## potassium gadolinium tungstate (KGdW₂O₈) in C2/c, no. 15
derived from displacements and Berry phases for the dielectric response (r2SCAN+U) results
average frequency ω_avg of the polar lattice vibrations: 175 cm^-1

## Ti₄Re₃Al in Pmmm, no. 47
DFT (r2SCAN) results
mass per unit volume: 10.62 g/cm³
energy above the convex hull of competing phases: 25 meV/atom
cohesive energy (E_coh): 6.11 eV per atom
density of states at the Fermi level: 0.76 per eV per atom

## Sr₂ScGaO₅ in Ima2, no. 46
Boltzmann equation in r2SCAN results
fraction of the phonon thermal conductivity carried by interband tunneling at 300 K (r2SCAN BTE): 19.00 %
lattice thermal conductivity anisotropy ratio κ_max/κ_min at 300 K (BTE, r2SCAN): 1.03
minimum over directions of the lattice thermal conductivity κ_l at 300 K from r2SCAN Boltzmann transport: 3.05 W/(m K)
mean relative phonon linewidth at 300 K (r2SCAN): 3.2 %
isotropic average of the lattice thermal conductivity tensor at 300 K (Boltzmann transport, r2SCAN meta-GGA): 3.11 W/(m K)

## tetragonal barium peroxide in I4/mmm, no. 139
PBE0 results
electronic part of the relative permittivity (ε_el): 3.21
frequency of the lowest Γ-point optical mode: 159 cm^-1
max. Gamma-point phonon frequency (incl. LO/TO splitting): 962 cm^-1

## CuZn₂GaTe₄ in I-42m, no. 121
DFT (r2SCAN) results
formation energy from the elements: -0.45 eV per atom

## Ca3Ti5O12 in R-3c
r2SCAN+U results
shear modulus μ: 60 GPa
Young's modulus of elasticity: 154 GPa

## Be₅Te₃Se₂ in I-4m2, no. 119
AMSET without the carriers' screening of phonons (r2SCAN's bands fitted to HSE06's, with spin-orbit coupling) results
relative contribution of polar optical phonons to hole scattering in the pure crystal at 600 K: 87 %
thermoelectric power factor (PF) anisotropy ratio, best/worst axis, with hole doping optimized for the best axis (AMSET, T = 600 K): 17.7
maximum p-type power factor along the best axis at 600 K from AMSET: 17.9 μW/(cm K²)
AMSET electrical conductivity at 600 K for a hole concentration of 10¹⁹ cm⁻³: 53 S/cm
μ_p from AMSET at 600 K and 10¹⁹ holes/cm³: 33 cm² V⁻¹ s⁻¹

## ZrMoGe in Pnma, no. 62
a calculation of the electrons' pair interaction (RPA screening on LDA's bands) results
screened Coulomb parameter N(E_F)⟨W⟩_FS: 0.20

## Sc₅TeS₅ in C2/m, no. 12
DFT (r2SCAN) results
formation energy from the elements: -1.95 eV per atom

## Cd₂Ge₂As₃P in C2, no. 5
DFT (r2SCAN) results
bulk modulus: 64 GPa

## Ba3Ti3O8 in Cmcm, gap: HSE06, wavelength: 193, period: 100, width: 30, height: 150
r2SCAN, with independent particles results
film RI at 193 nm: 2.03
k (film, λ = 193 nm): 0.87

## Ti₂SnO₆ in P-31m, no. 162
Boltzmann equation in r2SCAN results
fraction of the phonon thermal conductivity carried by interband tunneling at 300 K (r2SCAN BTE): 7.47 %
lattice thermal conductivity anisotropy ratio κ_max/κ_min at 300 K (BTE, r2SCAN): 1.06
minimum over directions of the lattice thermal conductivity κ_l at 300 K from r2SCAN Boltzmann transport: 7.92 W/(m K)
average phonon linewidth-to-frequency ratio at 300 K from the Boltzmann transport equation with r2SCAN: 5.26 %
κ_l,avg at T = 300 K (r²SCAN): 8.2 W/(m K)